Compound, Space group, Method, Mean Bader atomic volume of silver [Å^3], Mean Bader atomic volume of zirconium [Å^3], Mean Bader atomic volume of boron [Å^3], Mean Bader atomic volume of oxygen [Å^3]
AgZr(BO3)2, C2/c, r2SCAN meta-GGA, 16.1, 9.8, 1.6, 13.6